1. K3CmO3 [Imma]: r2SCAN mean electron effective mass 0.57 m_e
2. NH4FeS2O8 [R3]: r²SCAN+U+rVV10 mean electron effective mass 22.00 m_e
3. Tm2Ba3O5F2 [I4/mmm]: r2SCAN mean electron effective mass 0.56 m_e
4. NaPbLaBr6 [P-31c]: r²SCAN+rVV10 mean electron effective mass 6.00 m_e
5. C14H11GdN2O11 [P-1]: r²SCAN+rVV10 mean electron effective mass 6.80 m_e
6. Rb4GaBr7 [C2]: r²SCAN+rVV10 mean electron effective mass 1.30 m_e
7. (NH4)2SiF6 [P63mc]: r²SCAN+rVV10 mean electron effective mass 0.55 m_e
8. Sn2CeTlBr8 [P2/m]: r²SCAN+U mean electron effective mass 17.00 m_e